With r2SCAN+rVV10, we obtain for the band of the skeletal bend at CH bonded to two C and Co (mixed with the antisymmetric Co-C stretch of CH bonded to two C and Co; 2 modes per cell) at the reacting site after the step CoCp(CO)2 → Co(C5H5)(CO)* + CO* on pristine Rh(111) (1.0 nm² cell) (remark: such values missed their lab check in r2SCAN+rVV10; the product may have lower forms) an intensity-weighted band centre (harmonic) of 590 cm-1 and an ω$_{harm}$ (D in place of H) of 518 cm-1.
Calculations on the I-loss step SiI$_{2}$OCH(CH$_{2}$N(CH$_{3}$)$_{2}$)(CH$_{3}$)* → SiIOCH(CH$_{2}$N(CH$_{3}$)$_{2}$)(CH$_{3}$)* + I* on the mixed Ni/Si-terminated NiSi(010) slab (axes b < a < c) with r2SCAN+rVV10//rev-vdW-DF2 (remark: the same calculation in rev-vdW-DF2 missed its lab check; the surface itself rearranges) yield a forward barrier E$_{a}$,fwd, referenced to the adsorbed reactant of 0.15 eV.
Calculations on a freestanding [110]-oriented nanowire, 0.48 nm in diameter, of tetragonal dimolybdenum nitride [I4$_{1}$/amd] (9 atoms per repeat, as Mo6N3) with r2SCAN (remark: partly reconstructed from the ideal cut; magnetic here, unlike the bulk, perhaps spuriously) yield a mean bond-length relaxation (d$_{relaxed}$ − d$_{ideal}$)/d$_{ideal}$ from the ideal cut of -0.6 % and a maximum wire width measured from nucleus to nucleus of 3.3 angstrom.
Calculations on (111) cleavage through a layer of substitutional As on Si sites in cubic elemental silicon [Fd-3m] (3.9 As per nm² or 1 per 2 primitive cells of the plane, neutral cell, cut between atomic planes 2.36 Å apart, with As in the crystal before cleaving) with r2SCAN yield a Bader charge on As of -1.03 e, a minimum As-Si distance of 2.425 angstrom and a dilation normal to the plane of the sheet of 0.02 angstrom.
With TASK, we obtain for the carbon interstitial (C_i) in the vicinity of the SiO$_{2}$–4H-SiC(1-100) interface (0.6 Å into the amorphous SiO2 from interface 2, bonded to 1 C + 1 O at charge +2, bonded to 1 C + 2 Si at charge -2) (remark: one site in one model; shallow levels aren't counted) a q(E$_{F}$ = E$_{VBM}$), 4H-SiC of 2 e and an equilibrium charge state at E$_{F}$ = E$_{C}$ in 4H-SiC of -1 e.
Calculations on the reaction Hf(CH3)(NH3)Cp2* → Hf(NH3)Cp2* + CH3* on Hf/N-terminated HfN(100) with harmonic transition-state theory on optB88-vdW//rev-vdW-DF2 (remark: the same calculation in rev-vdW-DF2 missed its lab check on barriers; only an estimate, as no saddle converged) yield a log10 of the forward rate constant in s⁻¹ at 200 °C of 8.1, a log10 of the forward rate constant in s⁻¹ at 300 °C of 8.9, a log10 of the forward rate constant in s⁻¹ at 400 °C of 9.6 and a log10 k$_{b}$ (s⁻¹ per site, unit coverages) at 300 °C of -1.9.
With PBEsol on HSE06 geometries, we obtain for the Si self-interstitial (Si$_{\mathrm{i}}$) in 3C-carborundum [F-43m] (3C polytype, charge +3, spin 1/2, about C3v symmetry, nucleus: C with 4 Si at 1.87 to 1.91 Å, 4.73 Å from the atom with the most spin, mean of 3 alike) (remark: the cell is far too small for this state) an isotropic HFCC for ¹³C of 22.0 MHz, a ¹³C anisotropic hyperfine parameter b (A∥ = a + 2b) of 0.04 MHz and a N↑ − N↓ in the atom's Voronoi cell of 0.004 electrons.
With r2SCAN+rVV10, we obtain for the reaction Si-O + HBr → Si-Br + H-O of one molecule with one Si-O bond in amorphous Si$_{36}$O$_{75}$H$_{6}$ cell representing SiO$_{2}$ with one OH per six silicon atoms (at one 1.61 Å bond picked as typical, with the attacked Si bonded to 4 O, and the leaving O to 2 Si at an angle of 156° to the bond, with the molecule beside it, before it reacts) (remark: the glass is a bond-switching model) a Bader charge on the attacked Si atom of 3.27 e, a Bader charge q(O) of the leaving atom of -1.64 e, a Bader charge on the Br atom of the molecule of -0.14 e and a net atomic charge of the transferred H from Bader analysis of 0.16 e.
With HSE06 ΔSCF on r2SCAN+rVV10 geometries, we obtain for a C atom (bonded to 3 F and C; one of 2 alike) of intact adsorbed hexafluoroacetylacetone (enol) on bare In$_{0.5}$Ga$_{0.5}$As(110) surface (coverage 0.69 per nm²) (remark: not checked against measurements; the alloy is an ordered stand-in; less sure, as electrons probably drifted into a level that the hole pulls down) a core-level C 1s binding-energy shift relative to C bonded to 3 F and C in gaseous Hhfac, a mean over 2 such atoms of -2.29 eV.
Calculations on trigonal stannic sulfide [P-3m1] (1T polytype, in tension along [10-10], other stresses relaxed) with r2SCAN+rVV10 (remark: past the first instability in r2SCAN+rVV10) yield a Cauchy stress at 15% tensile strain of 10.6 GPa, a Cauchy stress at 17.5% tensile strain of 10.7 GPa, a Cauchy stress at 18.8% tensile strain of 10.6 GPa and a Cauchy stress at 20% tensile strain of 10.3 GPa.
Calculations on the F-Sn pair (F$_{\mathrm{i}}$–Sn$_{\mathrm{Ge}}$) in diamond-cubic germanium [Fd-3m] (at the measured lattice, charge +1) with r2SCAN (remark: such values missed their lab check; one k-point can split like atoms by about 0.3 eV) yield an initial-state chemical shift of the germanium 2p binding energy for one atom 2.6 Å from the centre of the defect, referenced to the perfect lattice of 0.05 eV, an initial-state chemical shift of the germanium 2p binding energy for one atom 2.8 Å from the centre of the defect, referenced to the perfect lattice of 0.76 eV, an initial-state chemical shift of the germanium 2p binding energy for one atom 2.9 Å from the centre of the defect, referenced to the perfect lattice of 0.10 eV, an initial-state chemical shift of the germanium 2p binding energy for one atom 3.0 Å from the centre of the defect, referenced to the perfect lattice of 0.12 eV, a Ge 2p ΔBE (initial state, defective minus perfect crystal, 2-atom average at 3.8 Å from the defect center) of 0.24 eV and a Ge 2p ΔBE (initial state, defective minus perfect crystal, 2-atom average at 3.9 Å from the defect center) of 0.16 eV.
With HSE06, we obtain for the Hf-Hf pair (HfSi–HfSi) in β-trisilicon tetranitride (charge -1, spin 1/2, about C1 symmetry, nucleus: N with 2 Si at 1.67 to 1.68 Å and 1 Hf at 2.02 Å, 2.02 Å from the atom with the most spin) an atomic p spin population ρ$_{p}$ (PAW sphere) of 0.017 electrons.
With RPBE on rescaled r2SCAN geometries, we obtain for a freestanding [100]-oriented nanowire, 0.47 nm in diameter, of cubic AlSc [Pm-3m] (3 atoms per repeat, as Al2Sc) (remark: the relaxation wasn't fully converged) a N(E$_{F}$) of 0.996 states/(eV atom).
Calculations on amorphous Mo$_{2}$C with one Mo atom replaced by Ti (mean over sites) with r2SCAN (remark: not checked against measurements; a learned potential made the glass; sites were chosen for an easy hop of the host's atom) yield a binding energy to a neighboring Mo vacancy (positive = attractive) of 0.08 eV, an E$_{m}$ into a neighbouring V_Mo of 0.70 eV and a vacancy-hop activation energy relative to Mo self-diffusion (migration barrier difference minus binding energy) of -0.44 eV.
Calculations on the N-Nb pair (N$_{\mathrm{i}}$–Nb$_{\mathrm{Hf}}$) in monoclinic hafnium(IV) oxide (charge -1, spin 1/2, about C1 symmetry, nucleus: Hf with 7 O at 2.05 to 2.24 Å, 4.09 Å from the atom with the most spin) with HSE06 (remark: hardly checked against measurements for such a metal; this charge is never the stable one; the isotropic part lacks core polarization) yield a ¹⁷⁷Hf principal hyperfine coupling constant (smallest in magnitude) of 5.19 MHz, an intermediate-magnitude principal value of the ¹⁷⁷Hf hyperfine tensor of 5.22 MHz and a largest-magnitude principal value of the ¹⁷⁷Hf hyperfine tensor of 6.81 MHz.
With r2SCAN+rVV10, we obtain for free-standing monolayer h-BN with a six-atom hole (one ring) (in a periodic sheet of 66 atoms) a total magnetization of 0.00 Bohr magnetons, a radius of the widest straight channel through the sheet (to the nuclei) of 2.83 Å, an out-of-plane buckling of 0.04 Å and a largest displacement of an atom as the defect relaxes of 0.34 Å.
Calculations on a Rh atom occupying an Al lattice site (RhAl) in tetragonal ordered AlSb$_{0.5}$As$_{0.5}$ [P-4m2] (an ordered alloy) with G₀W₀@r2SCAN + r2SCAN+rVV10 relaxation energies (remark: spin-orbit coupling matters here, and is left out; less sure for a partly filled d or f shell; not converged with the cell's size; not checked against measurements) yield a (+1/0) donor level above the valence band of 0.37 eV and a (0/−1) acceptor level above the valence band of 1.26 eV.
Calculations on gaseous TiH2Cl (name: chlorodihydridotitanium) with binary-encounter-Bethe (BEB) theory on G0W0 levels//ωB97X-D3(BJ) (remark: not checked against measurements) yield a peak total electron-impact ionisation cross-section of 8.25 Å² and an electron impact energy at maximum σ$_{ion}$ of 69 eV.
With ωB97M-V//r2SCAN+rVV10, we obtain for nitrogen adatom on the bare monoclinic ZrO$_{2}$ (001) facet (coverage 0.93 per nm²) (remark: not checked against measurements; distant slab atoms move, so it may depend on the cell's size; the surface is metastable, as it has a lower form; a bond of the surface opens) an adsorbate binding energy E$_{b}$ (more negative = stronger binding) of -2.26 eV and an adsorption energy using one-half the total energy of free N$_{2}$ as the zero of 2.75 eV.
Calculations on the ligand transfer F* + HI → I* + HF, which hands I to a top Al atom (originally bonded to 2 O and 2 F) on amorphous Al$_{2}$O$_{3}$ with 7.2 F/nm² (1.11 nm² cell) with transition-state theory on RPBE//r2SCAN+rVV10 (remark: r2SCAN+rVV10 missed its lab check on barriers; a lower path may exist; one patch of a glass that a learned potential made; the barrier may be largely the molecule's release from another site; the surface is metastable, as it has a lower form) yield a log10 of the reaction rate per free site (s⁻¹) from the gas at 1 Torr and 150 °C of -4.5, a log10 of the reaction rate per free site (s⁻¹) from the gas at 1 Torr and 250 °C of -3.2 and a log10 of the reaction rate per free site (s⁻¹) from the gas at 1 Torr and 350 °C of -2.3.
Calculations on interstitial hydrogen near the interface between GeO$_{2}$ and Ge(001) (0.3 Å into the amorphous GeO2 from interface 2, bonded to 1 O at charge +1, bonded to 1 Ge at charge -1) with HSE06 (remark: one site in one model; its rebonding leaves an atom further out short of a bond) yield a M$_{tot}$ (spin) for charge state 0 of 1 Bohr magnetons, a shortest bond length of the H atom, to Ge, charge state 0 of 1.519 angstrom, an IAO atomic charge of H for the defect in charge state 0 of -0.01 e and a largest Hirshfeld atomic magnetic moment, on Ge, in charge state 0 of 0.41 Bohr magnetons.
Calculations on MeCp-precovered Ir(111) (1.9 ligands/nm²) with adsorbed (CH3)2NNH2 (1.61 nm² cell) with optB88-vdW//rev-vdW-DF2 (remark: the same calculation in rev-vdW-DF2 missed its lab check on clean surfaces) yield an adsorption energy ΔE$_{ads}$ (exothermic negative) of -1.44 eV.
Calculations on Ti on Mg's site next to a vacancy of O in MgO [Fm-3m] (charge 0, spin 1, about C4v symmetry, nucleus: O with 5 Mg at 2.08 to 2.10 Å and 1 Ti at 2.27 Å, 2.27 Å from the atom with the most spin) with DD-PBE0 on HSE06 geometries yield a ¹⁷O isotropic hyperfine coupling constant of 0.45 MHz, a ¹⁷O anisotropic hfi parameter (A∥ − a)/2 of 0.73 MHz, a ¹⁷O C$_{Q}$ of -0.36 MHz and a N↑ − N↓ in the atom's Voronoi cell of 0.032 electrons.
Calculations on the reaction CH3CH2I* → C2H5* + I* on Ru(0001) precovered with 1.9 (MeCp) per nm² (1.59 nm² cell) with harmonic transition-state theory on optB88-vdW//rev-vdW-DF2 (remark: the same calculation in rev-vdW-DF2 missed its lab check on clean surfaces' barriers; any barrier to entering the layer is left out; further bonds break past the saddle) yield a log10 of the reactive uptake coefficient at 300 °C, excluding site blocking by the layer of 0.0.